Calculated properties

β-Si₃N₄(0001) with 6.0 NH₂/nm² and 6.0 NH/nm², band of the symmetric N-H stretch of NH2 bonded to Hf (2 modes per cell) at the reacting site after the step N-Hf(NH2)(NMe2)2* + NH3 → N-Hf(NH2)2(NMe2)* + HNMe2 (earlier: Hf(NMe2)4 binds at N-H and loses NMe2 as HNMe2, then NH3 replaces the grafted group's NMe2 with NH2, releasing HNMe2), cell covering 1.5 square nanometres | rev-vdW-DF2 (remark: not checked against measurements; the product may have lower forms) | IR intensity per cell with the field normal to the surface: 1.0 km/mol
fluorinated rutile SnO₂(110) (9.3 F/nm²), ligand transfer F* + Si(CH3)4 → CH3* + SiF(CH3)3, which hands CH3 to a top Sn atom (originally bonded to 5 O and 1 F), simulation cell with a 1.29 nm² cross-section parallel to the surface | r2SCAN+rVV10 (remark: sensitive to the slab's thickness) | ZPE correction to the activation energy from the adsorbed state: 0.02 eV | zero-point energy correction to the transition-state energy, relative to the separated reactants: 0.00 eV | ZPVE correction to the adsorption energy before reaction: -0.02 eV